Computed values

- manganese gallium oxide (space group C2/m): SevenNet-l3i5 (machine-learned potential) (remark: not the ground state) V/N 11.2 A^3/atom
- BaFeNiP2 (space group Imm2), point defect Eu_{Ba}, 1 in 6: PBEsol lattice constant a 3.758 Å, unit-cell parameter b 3.757 Å, cell length c 12.13 Å, average of the 22 shortest interatomic distances from the doping site 3.526 Å, volume change per atom -1.926 %
- Ga4Al3P7 (space group I-4m2), point defect Si_{P} (site 3 of 4), 14.3% Si: vdW-DF theoretical occupied-unoccupied gap 0.000 eV
- CaPt2Ga2 (space group I4/mmm), (100) surface, 4.1 Å film: HSEsol (remark: doubtful: it includes the strain energy of another functional's geometry) surface energy per unit area 1.20 J/m2
- SrGe2I6, neutral Ge-on-I antisite (next to 1 Ge and 2 Sr) in a sheet, 27-atom cell: LDA electron affinity (EA) 5.04 eV
- W5Mo4 (space group I4/mmm): OFR2 density of electronic states g(E) within roughly 0.4 eV on either side of the Fermi level 0.539 states/eV per atom
- V9W4 (space group R-3m), neutral W vacancy (16-fold site), 52-atom cell: r2SCAN density of electronic states g(E) within roughly 0.4 eV on either side of the Fermi level 0.899 states/eV per atom
- Ag4Cu (space group P4/nmm), (100) surface, 4.3 Å film: PBEsol (remark: doubtful: the cell's symmetry or starting geometry may have kept it from a lower structure) film thickness measured between the outermost atomic centers 2.928 Å
- Sc7SnO12 (space group P1), close pair: HSE06 shortest Sn–Sn distance 3.401 Å
- Fe3PtNi3 (space group I4mm): r2SCAN lattice constant a 2.673 Å, cell length c 23.49 Å, density 10.66 g/cm^3, mean nearest-neighbour distance 2.485 Å, shortest nearest-neighbor distance 2.420 Å
- CrPd2Au6 (space group C2/m): PBEsol (remark: not the ground state) V/N 16.1 A^3/atom
- Ag3Cu2Al2 (space group R3m): r2SCAN+SOC density of electronic states g(E) within roughly 0.2 eV on either side of the Fermi level 0.274 states/eV per atom
- Zn2SiGeP3Sb (space group P1): r2SCAN hole eff. mass (directional harmonic avg.) 0.215 m_e, Hill-averaged shear modulus GH 49.38 GPa, Hill Young's modulus EH 122.2 GPa, mixing enthalpy with respect to C2 Zn2Si2P3Sb and C2 Zn2Ge2P3Sb -0.046 meV atom⁻¹, Poisson's ratio νH in the Hill approximation 0.237, aggregate compressional wave velocity VP 5.738 km s⁻¹
- K2ScSbTe4 (space group P2/m): r2SCAN lattice constant a 7.678 Å, unit-cell parameter b 4.392 Å, cell length c 8.521 Å, density 4.567 g/cm^3, mean nearest-neighbour distance 3.127 Å, angle β between the conventional lattice vectors a and c 107.1 deg
- delta′-dititanium nitride, point defect Nb_{Ti}, 12.5% Nb: r2SCAN lattice constant a 4.154 Å, cell length c 8.845 Å, average of the 3 shortest interatomic distances from the doping site 2.150 Å, volume change per atom 1.122 %
- Cs2IrCl4Br2 (space group I4/mmm), (100) surface, 7.4 Å film: LDA magnetization M 0.11 μB per atom